α-cristobalite SiO2(101) with 4.9 single silanols per nm², intact adsorbed PhSH, coverage 0.61 per nm² | r²SCAN on r²SCAN+rVV10 geometries | shift of the vacuum level by the adsorbate (relative to the adsorbate-free surface) -0.15 eV
β-Si₃N₄(0001) slab terminated by 6.0 NH₂ and 6.0 NH per square nanometer of surface, adsorbed product of the step N-H* + HfCl4 → N-HfCl3* + HCl, adsorption density 0.67 nm⁻² | r²SCAN on r²SCAN+rVV10 geometries (remark: the product may have lower forms) | shift of the vacuum level by the adsorbate (relative to the adsorbate-free surface) 1.67 eV
hydroxylated α-Al2O3(0001), with 15.3 bridging OH per nm², adsorbed product of the step O-H* + HfBr4 → O-HfBr3* + HBr, coverage 0.73 per nm² | r²SCAN on r²SCAN+rVV10 geometries (remark: the product may have lower forms) | shift of the vacuum level by the adsorbate (relative to the adsorbate-free surface) 1.63 eV
clean surface of InGaZnO₄ in the amorphous phase, intact adsorbed ClF3, adsorption density 0.86 nm⁻² | r²SCAN on r²SCAN+rVV10 geometries (remark: one small patch, and a learned potential made the glass; partly dissociated, with a bond stretched by over 18%; at best metastable, as a reacted form is lower) | shift of the vacuum level by the adsorbate (relative to the adsorbate-free surface) 0.41 eV
Si(100)-(2×1) with every dimer capped by one NH₂ and one H, the NH₂ groups aligned on one side of the row, reacted MoO2Cl2 (split into Cl2MoO (on N) and O (on Si)), adsorption density 0.85 nm⁻² | r²SCAN on r²SCAN+rVV10 geometries (remark: other products may be lower) | shift of the vacuum level by the adsorbate (relative to the adsorbate-free surface) 1.57 eV
amorphous Si2N2O with 1.7 NH2, 3.4 OH and 3.4 NH per nm², reacted hexafluoroacetylacetone (enol) (split into C5HF6O2 (with no bond to the surface) and H (on N)), adsorption density 0.85 nm⁻² | r²SCAN on r²SCAN+rVV10 geometries (remark: one small patch, and a learned potential made the glass; the surface is metastable, as it has a lower form; other products may be lower) | shift of the vacuum level by the adsorbate (relative to the adsorbate-free surface) 1.00 eV
hydroxylated monoclinic HfO2(-111), with 2.3 terminal OH and 2.3 bridging OH per nm², reacted ClF3 (split into ClF2 (on Hf) and F (on Hf)), coverage 0.76 per nm² | r²SCAN on r²SCAN+rVV10 geometries (remark: other products may be lower) | shift of the vacuum level by the adsorbate (relative to the adsorbate-free surface) 0.56 eV
bare m-ZrO₂(1̄11) surface, reacted H2S (split into SH (on Zr) and H (on O)), adsorption density 0.75 nm⁻² | r²SCAN on r²SCAN+rVV10 geometries (remark: other products may be lower) | shift of the vacuum level by the adsorbate (relative to the adsorbate-free surface) 0.03 eV